Relaxed structures from a DFT study of N on C's site near the interface of SiO2 on the polar faces of 4H-SiC

They can include metastable forms and reference structures, such as a clean host or a free molecule. Learned potentials proposed many of the starting structures, and made any amorphous part.

A periodic cell (C181H16NO126Si240, charge +1), relaxed in HSE06:
564
Lattice="10.6704 11.089 0 -11.524 11.089 0 -0.8096 0.6209 25.9901" pbc="T T T"
C 4.058 4.633 0.515
C 3.631 15.722 0.515
C 3.166 7.624 0.639
C 2.739 18.714 0.64
C 0.968 5.3 0.736
C -4.944 6.863 0.716
C 6.153 6.863 0.716
C -2.826 9.032 0.715
C 8.271 9.032 0.714
C -3.562 12.136 0.746
C 7.536 12.136 0.745
C -6.59 12.722 0.661
C 4.507 12.722 0.66
C 0.542 16.389 0.735
C 1.886 2.381 0.777
C -1.084 3.052 0.806
C -1.914 6.068 0.817
C 0.181 8.29 0.818
C -5.793 9.817 0.795
C 5.304 9.817 0.794
C -8.78 10.561 0.775
C 2.317 10.561 0.774
C -0.674 11.203 0.782
C 10.423 11.203 0.782
C 1.459 13.47 0.776
C -1.511 14.141 0.806
C -4.493 14.979 0.793
C 6.604 14.979 0.792
C -2.341 17.157 0.818
C -0.245 19.379 0.819
Si 2.75 5.852 1.18
Si -7.897 13.987 1.243
Si 3.2 13.986 1.243
Si 2.324 16.941 1.18
Si -6.224 8.086 1.342
Si 4.873 8.086 1.341
Si -4.065 10.327 1.282
Si 7.032 10.327 1.281
Si -5.79 16.219 1.302
Si 5.307 16.218 1.303
Si 0.606 3.58 1.398
Si -2.361 4.32 1.401
Si -0.227 6.585 1.447
Si -3.245 7.322 1.357
Si 1.893 8.819 1.354
Si -1.118 9.501 1.387
Si -7.064 11.043 1.373
Si 4.033 11.044 1.372
Si -10.066 11.751 1.393
Si 1.031 11.751 1.393
Si -4.929 13.265 1.363
Si 6.168 13.265 1.362
Si 0.179 14.669 1.398
Si -2.788 15.409 1.402
Si -0.654 17.674 1.447
Si -3.672 18.411 1.357
Si 1.467 19.908 1.355
Si -1.545 20.589 1.387
Si -1.892 12.455 1.511
Si 9.205 12.454 1.511
C 2.749 5.842 3.134
C 2.323 16.932 3.133
C -3.223 7.319 3.241
C -6.222 8.073 3.227
C 4.875 8.073 3.225
C 1.904 8.805 3.242
C -4.065 10.313 3.202
C 7.032 10.313 3.2
C -4.932 13.24 3.25
C 6.166 13.241 3.247
C -7.904 13.987 3.173
C 3.193 13.987 3.171
C -5.798 16.2 3.205
C 5.299 16.201 3.204
C -3.65 18.408 3.241
C 1.478 19.895 3.244
C 0.619 3.609 3.276
C -2.363 4.357 3.273
C -0.222 6.572 3.3
C -1.099 9.521 3.269
C -7.063 11.037 3.253
C 4.034 11.036 3.251
C -10.056 11.757 3.273
C 1.04 11.757 3.272
C -1.924 12.477 3.346
C 9.174 12.477 3.345
C 0.191 14.698 3.275
C -2.79 15.446 3.275
C -0.649 17.661 3.3
C -1.526 20.61 3.269
Si 2.341 4.125 3.827
Si 4.446 6.342 3.826
Si -4.507 8.571 3.838
Si 6.59 8.573 3.838
Si -6.216 14.477 3.847
Si 4.881 14.476 3.848
Si 1.914 15.215 3.826
Si 4.019 17.43 3.828
Si 0.208 1.896 3.927
Si -0.654 4.844 3.898
Si -3.662 5.595 3.858
Si 1.496 7.072 3.856
Si -1.517 7.804 3.892
Si -7.492 9.308 3.871
Si 3.605 9.308 3.87
Si 0.617 10.026 3.885
Si -2.372 10.75 3.904
Si 8.723 10.751 3.904
Si -5.354 11.518 3.866
Si 5.742 11.518 3.867
Si -8.341 12.268 3.861
Si 2.757 12.268 3.862
Si -0.217 12.984 3.928
Si -3.228 13.722 3.897
Si 7.869 13.723 3.896
Si -1.08 15.933 3.898
Si -4.088 16.685 3.857
Si 1.07 18.161 3.856
Si -1.945 18.893 3.892
Si 0.189 21.114 3.885
C 2.345 4.124 5.743
C 4.452 6.344 5.731
C -4.509 8.565 5.739
C 6.588 8.567 5.738
C 4.884 14.471 5.748
C 1.915 15.215 5.738
C -4.084 16.686 5.75
C 4.025 17.434 5.732
C 0.199 1.897 5.801
C -0.655 4.849 5.776
C -3.657 5.596 5.75
C 1.493 7.072 5.752
C -1.514 7.807 5.775
C -7.491 9.307 5.77
C 3.606 9.305 5.764
C 0.62 10.029 5.78
C -2.375 10.754 5.785
C 8.722 10.755 5.784
C -5.356 11.506 5.762
C 5.741 11.506 5.758
C -8.341 12.262 5.768
C 2.755 12.263 5.764
C -0.228 12.986 5.802
C -3.231 13.721 5.781
C 7.868 13.721 5.776
C -6.213 14.47 5.751
C -1.083 15.938 5.777
C 1.066 18.163 5.752
C -1.941 18.896 5.774
C 0.193 21.118 5.779
Si 0.638 3.628 6.381
Si -2.371 4.361 6.373
Si 2.763 5.845 6.382
Si -0.216 6.578 6.371
Si -3.233 7.326 6.362
Si -6.213 8.066 6.37
Si 4.883 8.069 6.37
Si 1.907 8.798 6.39
Si -1.086 9.53 6.399
Si -4.081 10.275 6.393
Si 7.012 10.278 6.396
Si -7.061 11.029 6.387
Si 4.035 11.027 6.391
Si -10.047 11.756 6.401
Si 1.055 11.757 6.405
Si -1.945 12.483 6.386
Si 9.149 12.484 6.386
Si -4.942 13.226 6.375
Si 6.156 13.227 6.378
Si -7.91 13.98 6.384
Si 3.185 13.982 6.388
Si 0.213 14.718 6.381
Si -2.798 15.452 6.372
Si -5.796 16.204 6.357
Si 5.301 16.2 6.361
Si 2.335 16.933 6.383
Si -0.644 17.668 6.37
Si -3.662 18.419 6.361
Si 1.478 19.887 6.389
Si -1.517 20.62 6.399
C -0.211 6.582 8.247
C -3.236 7.333 8.238
C -5.798 16.203 8.243
C 5.298 16.203 8.244
C -0.639 17.673 8.247
C -3.663 18.424 8.237
C 0.647 3.628 8.26
C -2.366 4.358 8.252
C 2.76 5.841 8.282
C -6.211 8.067 8.267
C 4.886 8.066 8.265
C -9.19 8.8 8.281
C 1.907 8.797 8.281
C -1.086 9.535 8.284
C -4.083 10.279 8.287
C 7.012 10.282 8.288
C -7.062 11.027 8.305
C 4.033 11.023 8.288
C -10.047 11.759 8.293
C 1.051 11.76 8.295
C -1.95 12.48 8.259
C 9.149 12.481 8.258
C -4.948 13.214 8.276
C 6.152 13.217 8.261
C -7.906 13.971 8.303
C 3.185 13.976 8.287
C 0.217 14.718 8.259
C -2.795 15.447 8.253
C 2.332 16.933 8.281
C -1.514 20.625 8.283
Si -1.058 3.105 8.847
Si -1.934 6.115 8.823
Si -1.482 14.195 8.846
Si 6.564 14.948 8.834
Si -4.532 14.955 8.829
Si -2.362 17.208 8.821
Si 1.052 5.347 8.909
Si -4.932 6.832 8.886
Si -7.909 7.566 8.914
Si 3.19 7.568 8.915
Si 0.199 8.301 8.9
Si -2.798 9.043 8.901
Si -5.783 9.78 8.916
Si 5.307 9.787 8.921
Si -8.773 10.523 8.91
Si 2.332 10.523 8.916
Si -11.767 11.266 8.905
Si -0.664 11.265 8.907
Si -3.645 12.001 8.91
Si 7.445 12.009 8.915
Si -6.641 12.742 8.905
Si 4.454 12.742 8.94
Si -9.621 13.487 8.919
Si 1.483 13.491 8.924
Si -7.487 15.704 8.912
Si 3.607 15.698 8.917
Si 0.626 16.436 8.91
Si -5.36 17.926 8.885
Si -0.231 19.391 8.899
Si -3.23 20.138 8.902
C -1.036 3.09 10.708
C -1.934 6.121 10.67
C -1.475 14.181 10.706
C -4.559 14.927 10.68
C 6.557 14.939 10.683
C -2.365 17.209 10.668
C 1.055 5.34 10.818
C -4.933 6.839 10.782
C -7.904 7.572 10.819
C 3.196 7.561 10.819
C 0.194 8.294 10.789
C -2.803 9.046 10.795
C -5.789 9.806 10.82
C 5.307 9.784 10.825
C -8.76 10.543 10.799
C 2.325 10.522 10.803
C -11.765 11.275 10.796
C -0.677 11.275 10.797
C -3.667 12.012 10.82
C 7.451 12.014 10.824
C -9.598 13.489 10.824
C 1.479 13.499 10.829
C -7.476 15.68 10.819
C 3.611 15.7 10.822
C 0.624 16.432 10.818
C -5.359 17.919 10.781
C -0.231 19.389 10.788
C -3.23 20.135 10.795
N -6.644 12.74 10.859
C 4.452 12.74 10.868
Si -2.363 4.354 11.089
Si -2.791 15.442 11.084
Si -5.327 5.095 11.386
Si -0.259 6.561 11.395
Si -3.215 7.298 11.386
Si -9.199 8.799 11.417
Si 1.896 8.797 11.418
Si -1.083 9.541 11.394
Si -4.072 10.275 11.443
Si 7.018 10.282 11.439
Si -10.061 11.762 11.409
Si 1.042 11.765 11.406
Si -4.901 13.261 11.448
Si -5.751 16.19 11.389
Si -0.685 17.65 11.394
Si -3.643 18.39 11.385
Si -1.513 20.632 11.393
Si -1.513 1.426 11.454
Si 0.605 3.623 11.457
Si 2.762 5.841 11.453
Si -6.199 8.062 11.464
Si 4.9 8.063 11.464
Si -7.08 10.981 11.479
Si 4.019 10.999 11.481
Si -1.939 12.517 11.454
Si 6.177 13.256 11.45
Si -7.938 14.004 11.501
Si 3.173 13.991 11.5
Si 0.177 14.71 11.455
Si 2.337 16.932 11.452
C -2.357 4.336 12.811
C -2.791 15.427 12.806
C -5.28 5.083 13.262
C -0.286 6.529 13.293
C -3.197 7.268 13.278
C -9.22 8.799 13.287
C 1.877 8.794 13.29
C -1.082 9.556 13.26
C -4.078 10.28 13.325
C 7.018 10.281 13.325
C -10.051 11.766 13.259
C 1.046 11.766 13.26
C -5.708 16.171 13.261
C -0.716 17.619 13.292
C -3.625 18.357 13.278
C -1.51 20.646 13.26
C -1.516 1.452 13.427
C 0.565 3.624 13.404
C 2.786 5.856 13.353
C -6.179 8.059 13.4
C 4.918 8.055 13.402
C -7.075 10.996 13.378
C 4.017 10.98 13.402
C -1.948 12.54 13.425
C -4.922 13.263 13.353
C 6.192 13.268 13.379
C -7.933 14 13.435
C 0.133 14.714 13.406
C 2.356 16.95 13.354
C 3.152 14.012 13.46
Si -0.906 4.792 13.841
Si -3.46 5.434 13.787
Si -1.502 7.813 13.842
Si -1.333 15.879 13.836
Si -3.888 16.527 13.785
Si -1.931 18.903 13.842
Si -2.744 2.881 13.871
Si -6.543 6.297 13.917
Si 4.555 6.301 13.92
Si 1.419 7.071 13.892
Si -10.485 10.045 13.882
Si 0.617 10.045 13.88
Si -2.366 10.771 13.928
Si 8.726 10.774 13.927
Si -3.169 13.97 13.862
Si 0.991 18.159 13.89
Si 0.22 1.872 13.992
Si 2.241 4.2 14.034
Si -4.431 8.522 13.959
Si 6.663 8.528 13.958
Si -7.545 9.21 14.027
Si 3.553 9.216 14.034
Si -5.352 11.516 13.961
Si 5.74 11.52 13.965
Si -8.372 12.234 13.955
Si 2.731 12.237 13.961
Si -0.204 12.961 13.991
Si -6.177 14.51 13.952
Si 4.919 14.506 13.958
Si 1.816 15.287 14.041
C -2.378 4.406 15.128
C -2.816 15.49 15.122
H 1.262 7.133 15.339
H 0.829 18.241 15.336
O -6.3 6.168 15.542
O 4.798 6.155 15.543
O -1.558 7.942 15.47
O -10.427 10.217 15.522
O 0.666 10.212 15.522
O -1.986 19.031 15.47
O 0.431 1.659 15.647
O 2.005 4.472 15.648
O -4.104 8.562 15.585
O 6.993 8.56 15.585
O 3.322 8.933 15.647
O -7.77 8.955 15.642
O -2.364 10.51 15.555
O 8.736 10.51 15.555
O 5.635 11.535 15.579
O -5.469 11.552 15.57
O -8.572 12.117 15.579
O 2.519 12.116 15.588
O -0.005 12.743 15.648
O -6.019 14.712 15.577
O 5.085 14.725 15.585
O 1.554 15.581 15.652
Si -2.608 9 16.125
Si -3.037 20.09 16.124
H -2.395 4.446 16.213
Si -9.996 11.634 16.217
Si 1.097 11.629 16.217
H -2.835 15.524 16.207
Si -6.339 15.997 16.514
Si 4.756 16.009 16.514
H -0.709 1.773 17.09
Si 2.4 5.13 17.09
O 2.444 6.744 17.075
Si 3.071 8.243 17.111
Si -8.025 8.254 17.105
Si -5.31 11.844 17.142
Si 5.789 11.839 17.145
H -1.129 12.86 17.091
Si 1.966 16.233 17.088
O 2.012 17.848 17.068
O -4.077 12.866 17.319
O 7.021 12.862 17.323
O -7.645 15.653 17.394
O 3.445 15.668 17.391
O -4.832 5.282 17.648
O -5.253 16.357 17.643
O -2.344 8.944 17.689
O -6.643 12.555 17.737
O 4.455 12.551 17.739
O -2.773 20.032 17.688
O -6.57 8.194 17.785
O 4.526 8.189 17.794
O -5.039 10.407 17.844
O -9.873 11.496 17.814
O 1.217 11.486 17.815
O -1.085 1.547 17.948
O 6.061 10.404 17.856
O -1.514 12.632 17.945
O -9.024 9.103 18.051
O 2.068 9.09 18.056
O 1.505 4.585 18.317
O 1.077 15.692 18.324
Si -2.922 13.246 18.385
Si 8.174 13.247 18.387
O -2.389 3.78 18.505
O -2.812 14.868 18.503
Si -5.525 9.073 18.631
Si 5.572 9.071 18.638
O -2.155 6.479 18.706
O -2.581 17.568 18.703
Si -2.712 7.985 18.933
Si -9.623 10.321 18.935
Si 1.472 10.313 18.935
Si -3.138 19.074 18.933
O -4.323 8.075 19.03
O -4.749 19.161 19.035
Si -6.978 13.308 19.138
Si 4.117 13.309 19.136
Si -5.227 5.039 19.244
Si -5.649 16.125 19.241
O -8.538 13.697 19.27
O 2.557 13.703 19.262
O -6.048 14.575 19.407
O 5.048 14.576 19.402
Si -2.409 5.072 19.482
Si -2.832 16.162 19.481
Si 1.881 3.712 19.647
Si 1.455 14.808 19.645
H -6.276 5.937 19.714
O 0.064 10.015 19.655
H -6.699 17.027 19.704
O -0.36 21.11 19.653
O -3.356 12.55 19.779
O 7.743 12.551 19.781
O -6.235 9.563 19.98
O 4.862 9.561 19.987
O -3.884 5.229 20.127
O -4.308 16.317 20.124
O 0.525 3.01 20.182
O -8.586 10.658 20.152
O 2.509 10.653 20.151
O 0.1 14.103 20.179
O -2.055 8.592 20.261
O -6.568 12.254 20.279
O 4.521 12.256 20.281
O -2.477 19.681 20.258
O -1.318 4.849 20.644
O -1.744 15.94 20.644
Si -7.039 10.768 20.666
Si 4.054 10.768 20.667
Si -1.01 9.686 20.816
Si -1.435 20.777 20.814
O 2.433 4.66 20.868
O 2.009 15.749 20.871
Si -0.516 3.597 21.289
O -1.854 10.975 21.307
O 9.244 10.975 21.308
Si -2.851 12.253 21.278
Si 8.246 12.252 21.28
Si -0.94 14.687 21.287
O -1.553 2.457 21.735
O -1.979 13.547 21.731
O 1.057 6.697 21.765
O 0.631 17.786 21.766
O -0.243 9.01 22.072
O -0.666 20.1 22.068
Si 1.656 5.245 22.173
O -6.576 10.683 22.215
O 4.517 10.685 22.218
O -4.174 12.028 22.206
O 6.923 12.026 22.207
Si 1.23 16.334 22.174
O 0.416 4.216 22.482
O -0.011 15.305 22.482
Si 0.197 7.633 22.766
Si -0.229 18.723 22.765
Si -5.472 11.529 23.064
Si 5.624 11.529 23.065
O -1.12 6.788 23.225
O -1.547 17.879 23.226
O 2.537 5.49 23.508
O 2.109 16.582 23.511
O -6.302 12.655 23.843
O 4.798 12.657 23.845
O -2.266 4.463 24.132
O 1.147 7.919 24.051
O -2.693 15.553 24.132
O 0.721 19.011 24.05
O -7.399 14.789 24.247
O 3.696 14.79 24.246
O -1.339 2.034 24.341
O -6.023 5.997 24.329
O -7.164 8.188 24.29
O -4.422 8.248 24.308
O 3.933 8.187 24.29
O -4.931 10.653 24.297
O 6.165 10.652 24.297
O -1.77 13.123 24.34
O -6.45 17.085 24.329
O -4.849 19.337 24.307
O -8.716 10.12 24.355
O 2.379 10.118 24.354
O -2.386 10.379 24.362
O -11.098 11.252 24.357
O -0.002 11.253 24.356
O -8.897 12.675 24.389
O 2.201 12.673 24.387
O -2.813 21.469 24.362
Si -1.504 5.877 24.494
Si -1.931 16.967 24.494
Si -7.844 16.263 24.615
Si 3.252 16.263 24.616
Si -5.782 7.517 24.838
Si 5.315 7.517 24.838
Si -8.659 8.565 24.779
Si 2.437 8.564 24.779
Si -3.784 9.677 24.849
Si 7.312 9.677 24.849
Si -7.442 13.292 24.764
Si 3.655 13.292 24.764
Si -9.599 11.326 24.922
Si 1.498 11.325 24.922
Si -1.467 11.632 24.909
Si 9.631 11.632 24.909
Si -2.3 3.123 25.071
Si -2.728 14.213 25.071
O -0.098 5.664 25.316
O -0.525 16.754 25.316
O -2.538 6.767 25.377
O -4.078 13.235 25.363
O 7.021 13.234 25.362
O -2.966 17.855 25.378
H 0.994 3.011 25.673
H -0.648 8.865 25.714
H -6.633 10.449 25.693
H 4.465 10.449 25.691
H 0.566 14.099 25.672
H -5.273 15.587 25.689
H 5.825 15.588 25.688
H -1.073 19.954 25.715
